Simulation summary

PdS2, sheet
functional: r²SCAN
unit cell dimension a: 5.428 Å
lattice parameter b: 5.538 Å
geometric thickness (center to center of the outermost atoms): 1.276 Å

cubic perovskite NiKF3 (Pm-3m, no. 221), Cu atom occupying a Ni lattice site (Cu_Ni), 1 in 6
functional: GGA-PBE
unit cell dimension a: 4.060 Å
⟨d⟩ from the doped site to its 6 NNs: 2.072 Å
change in average atomic volume: 0.375 %

TaReS4 (Pm), sheet, 2 layers
functional: optB86b-vdW
remark: doubtful
E_vac − E_CBM: 4.62 eV

rhombohedral GeSe
functional: PBE0@PBE
calculated electronic band gap: 1.42 eV
experimental value: GeSe (orthorhombic, Pnma): band gap = 1.16 eV